Q: What does optPBE-vdW give for the (010) Ti₃MoCo₂Si₃ surface (Amm2) (thickness t = 16.1 Å)?
A: The electronic DOS in a window of about ±0.2 eV centered on the Fermi energy is 0.736 states/eV per atom.

Q: What does MGGAC give for the (11-20) surface of HfTiV2N4 (R3m) (6.0 Å film)?
A: The electronic DOS in a window of about ±0.2 eV centered on the Fermi energy is 0.542 states/eV per atom.

Q: What does GGA-PBEsol give for the (10-10) TiPd₇Cu₄ surface (P-3m1) (thickness t = 11.1 Å) (remark: doubtful: the cell's symmetry or starting geometry may have kept it from a lower structure)?
A: The electronic DOS in a window of about ±0.2 eV centered on the Fermi energy is 0.551 states/eV per atom.

Task: estimate the HSE result for Sc₄Zn (I4/mmm).
Answer: electronic DOS in a window of about ±0.2 eV centered on the Fermi energy 0.842 states/eV per atom

Q: What does r²SCAN give for Ni₃AgSn₃ (Cm)?
A: The electronic DOS in a window of about ±0.2 eV centered on the Fermi energy is 0.492 states/eV per atom.

Task: estimate the HSE06+D3(BJ) result for a sheet of Hf₂PSe₂ (R-3m) (3L).
Answer: electronic DOS in a window of about ±0.2 eV centered on the Fermi energy 0.244 states/eV per atom

Task: estimate the r2SCAN+SOC result for the (100) Ti₂Se surface (C2/m) (thickness t = 20.6 Å).
Answer: electronic DOS in a window of about ±0.2 eV centered on the Fermi energy 0.888 states/eV per atom

Task: estimate the WC result for CoAgAl₂ (Fm-3m).
Answer: electronic DOS in a window of about ±0.2 eV centered on the Fermi energy 0.573 states/eV per atom and Fermi-surface average of vF 5.252 10⁵ m/s

Task: estimate the GGA-PBEsol result for the (10-10) Sc₂SiSe surface (R-3m) (thickness t = 10.9 Å).
Answer: electronic DOS in a window of about ±0.2 eV centered on the Fermi energy 0.503 states/eV per atom

Task: estimate the HSE result for the (100) Ag₄Zn₅ surface (I4/mmm) (thickness t = 12.4 Å).
Answer: electronic DOS in a window of about ±0.2 eV centered on the Fermi energy 0.244 states/eV per atom

Task: estimate the HISS result for a (10-10) film of Ti₃Ni₃GeSi₂ (slab thickness of about 10 Å, surface indexed in the ordered cell).
Answer: electronic DOS in a window of about ±0.2 eV centered on the Fermi energy 0.344 states/eV per atom

Task: estimate the rVV10 result for the (101) MnAl surface (P4/mmm) (thickness t = 12.8 Å).
Answer: electronic DOS in a window of about ±0.2 eV centered on the Fermi energy 0.695 states/eV per atom, spin polarisation of the electronic states near the Fermi level -34.39 % and largest on-site spin moment 2.627 μ_B

Q: What does r²SCAN give for the (110) CoPdNi₂ surface (P4/mmm) (thickness t = 7.3 Å)?
A: The electronic DOS in a window of about ±0.2 eV centered on the Fermi energy is 1.112 states/eV per atom, the spin polarisation of the electronic states near the Fermi level is -75.69 % and the largest on-site spin moment is 2.153 μ_B.

Q: What does HISS give for the (001) surface of Ta8Au (I4/mmm) (3.4 Å film)?
A: The electronic DOS in a window of about ±0.2 eV centered on the Fermi energy is 0.794 states/eV per atom.

Q: What does HISS give for Mn₂NiAl₃ (P4/mmm)?
A: The electronic DOS in a window of about ±0.2 eV centered on the Fermi energy is 0.285 states/eV per atom, the spin polarisation of the electronic states near the Fermi level is -24.48 % and the largest on-site spin moment is 3.752 μ_B.

Q: What does r²SCAN give for the (010) VFe₂Pd₆ surface (Fmmm) (thickness t = 11.2 Å) (remark: doubtful)?
A: The electronic DOS in a window of about ±0.2 eV centered on the Fermi energy is 0.692 states/eV per atom, the spin polarisation of the electronic states near the Fermi level is -59.32 % and the largest on-site spin moment is 3.341 μ_B.

Task: estimate the r²SCAN result for the (010) ZrPdIn₂ surface (Cmcm) (thickness t = 10.4 Å).
Answer: electronic DOS in a window of about ±0.2 eV centered on the Fermi energy 0.542 states/eV per atom

Q: What does GGA-PBEsol give for the (100) Co₆Pd surface (I4/mmm) (thickness t = 5.1 Å) (remark: doubtful: the cells may differ in a second way, such as a distortion that only some of them made, so their differences needn't come from the stated change)?
A: The electronic DOS in a window of about ±0.2 eV centered on the Fermi energy is 1.153 states/eV per atom and the spin polarisation of the electronic states near the Fermi level is -71.39 %.

Q: What does vdW-DF3-opt2 give for a sheet of Nb3Te2 (I4/mmm) (1 layer)?
A: The electronic DOS in a window of about ±0.2 eV centered on the Fermi energy is 0.493 states/eV per atom.

Q: What does GAM give for Pt₂PdGe₄ (R-3m)?
A: The electronic DOS in a window of about ±0.2 eV centered on the Fermi energy is 0.350 states/eV per atom.

Q: What does rev-vdW-DF2 give for the (110) MoIr₂Al surface (P4/mmm) (thickness t = 6.0 Å)?
A: The electronic DOS in a window of about ±0.2 eV centered on the Fermi energy is 0.961 states/eV per atom.

Task: estimate the HSE result for the (11-20) PdNi surface (P3m1) (thickness t = 6.6 Å) (remark: doubtful: the run may have ended in a false, metastable or unconverged electronic or spin state).
Answer: electronic DOS in a window of about ±0.2 eV centered on the Fermi energy 0.222 states/eV per atom, spin polarisation of the electronic states near the Fermi level 7.62 % and largest on-site spin moment 1.189 μ_B

Task: estimate the HSE result for a (0001) film of CrAl₃ (thickness of about 9 Å, with substitution of the outermost Al by Zn).
Answer: electronic DOS in a window of about ±0.2 eV centered on the Fermi energy 0.307 states/eV per atom, spin polarisation of the electronic states near the Fermi level -1.56 % and largest on-site spin moment 3.995 μ_B

Q: What does HSEsol give for the (110) CrMnAl₂ surface (P4mm) (thickness t = 10.2 Å)?
A: The electronic DOS in a window of about ±0.2 eV centered on the Fermi energy is 0.339 states/eV per atom.

Task: estimate the HSE result for the (101) AuAgIn₄ surface (P4/mmm) (thickness t = 3.8 Å).
Answer: electronic DOS in a window of about ±0.2 eV centered on the Fermi energy 0.343 states/eV per atom

Q: What does r²SCAN give for η-Ti₃N₂?
A: The electronic DOS in a window of about ±0.2 eV centered on the Fermi energy is 0.406 states/eV per atom.

Task: estimate the rev-vdW-DF2 result for the (100) CaRuRhC₂ surface (I-4m2) (thickness t = 14.8 Å).
Answer: electronic DOS in a window of about ±0.2 eV centered on the Fermi energy 0.370 states/eV per atom

Task: estimate the LDA result for LaCuNiGe₂ (P4/nmm).
Answer: electronic DOS in a window of about ±0.2 eV centered on the Fermi energy 0.447 states/eV per atom

Q: What does r²SCAN give for the (100) surface of Mn5Al (Cmmm) (3.9 Å film)?
A: The electronic DOS in a window of about ±0.2 eV centered on the Fermi energy is 0.964 states/eV per atom, the spin polarisation of the electronic states near the Fermi level is -31.97 % and the largest on-site spin moment is 3.448 μ_B.

Q: What does GGA-PBEsol give for the (10-10) Mg₂Rh surface (P-62m) (thickness t = 6.5 Å)?
A: The electronic DOS in a window of about ±0.2 eV centered on the Fermi energy is 0.483 states/eV per atom.

Q: What does HSE give for the (001) Zr₂CoGe surface (P2₁/m) (thickness t = 6.9 Å)?
A: The electronic DOS in a window of about ±0.2 eV centered on the Fermi energy is 0.577 states/eV per atom.

Task: estimate the BEEF-vdW result for the (110) Ni₄Cu surface (I4/m) (thickness t = 11.7 Å).
Answer: electronic DOS in a window of about ±0.2 eV centered on the Fermi energy 1.483 states/eV per atom, spin polarisation of the electronic states near the Fermi level -77.15 % and largest on-site spin moment 0.687 μ_B